Computed values

Task: estimate the r²SCAN on HSE06 geometries result for a bismuth–tellurium defect pair (Bi(Si)–Te(Si)) in Si-I (spin-1/2 defect with charge 0 in a roughly C_3v configuration) (remark: probably depends on the cell's size).
Answer: total net spin on bismuth atoms 0.01 electrons, total net spin on silicon atoms 0.97 electrons and total net spin on tellurium atoms 0.03 electrons